Calculated properties

amorphous SiO2 with a surface OH density of 4.1 nm⁻², band of the Hf-O stretch of OH bonded to Hf (one mode per cell) at the reacting site after the step (O)2HfCl2* + H2O → (O)2HfCl(OH)* + HCl (earlier: HfCl4 binds at O-H and loses Cl as HCl, then the grafted group loses Cl as HCl to another O-H), in-plane cell area of 1.5 nm² by rev-vdW-DF2 (remark: not checked against measurements; one small patch, and a learned potential made the glass; the product may have lower forms; less sure, as it couples to atoms that were held) -> infrared band strength per cell for out-of-plane polarisation 100 km/mol
amorphous InGaZnO4 with a surface OH density of 6.9 nm⁻², band of the O-H stretch of weakly hydrogen-bonded OH bonded to Ga and In (one mode per cell) at the reacting site after the step O-Si(SiCl3)Cl2* + H2O → O-Si(SiCl3)Cl(OH)* + HCl (earlier: Si2Cl6 binds at O-H and loses Cl as HCl; SiCl3 = trichlorosilyl), in-plane cell area of 1.2 nm² by DFT-PBEsol (remark: not checked against measurements; one small patch, and a learned potential made the glass; another conformer than in r2SCAN+rVV10; the product may have lower forms) -> infrared band strength per cell for out-of-plane polarisation 71 km/mol
aminated monoclinic-phase HfO2(001) surface with 3.8 nm⁻² bridging NH2 plus 3.8 nm⁻² bridging OH, band of the O-H stretch of hydrogen-bonded OH bonded to two Hf (the higher in wavenumber of 2 such; one mode per cell) at the reacting site after the step N-H* + HfCl4 → N-HfCl3* + HCl, in-plane cell area of 1.1 nm² by DFT-PBEsol (remark: not checked against measurements; the product may have lower forms; rough, from few k-points) -> in-plane infrared intensity I_x + I_y per cell 3100 km/mol
bare Ru(0001) surface, band of the up-and-down vibration of H bonded to three Ru (one mode per cell) at the reacting site after the step Me* → CH2* + H* (earlier: Me is adsorbed alone), in-plane cell area of 1.0 nm² by DFT-PBEsol (remark: not checked against measurements; the product may have lower forms) -> infrared band strength per cell for out-of-plane polarisation 0.1 km/mol